Calculated properties

Q: What does DFT-HSE06 give for BaAl2Po4 in No. 97?
A: The formation energy is -0.83 eV per atom.

Q: What does DFT-r2SCAN give for Ba2YZrO6 in No. 12?
A: The formation energy is -3.28 eV per atom.